Calculated properties

We ran SevenNet-0 (machine-learned potential) on Sc4Pt2AgZn (R-3m) and found that its modulus of rigidity (Hill average) is 20.25 GPa, its Hill Young's modulus E$_{H}$ is 57.00 GPa, its c$_{11}$ is 139.2 GPa, its c$_{12}$ is 104.1 GPa, its c$_{13}$ is 80.07 GPa and its c$_{33}$ is 124.6 GPa.

When Ta8PdPt (P-1) is calculated with PET-MAD-S 1.6 (machine-learned potential), the modulus of rigidity (Hill average) is 66.77 GPa, the Hill Young's modulus E$_{H}$ is 177.6 GPa, the largest normal-mode wavenumber at the simulation cell's Brillouin-zone center is 169.7 cm-1, the ΔH$_{mix}$ relative to Ta$_{4}$Pt (I4/m) and Ta$_{4}$Pd (I4/m) is -3.424 meV atom⁻¹, the Voigt-Reuss-Hill Poisson ratio ν$_{VRH}$ is 0.330 and the longitudinal wave speed c$_{L}$ in a polycrystal is 3.970 km/s.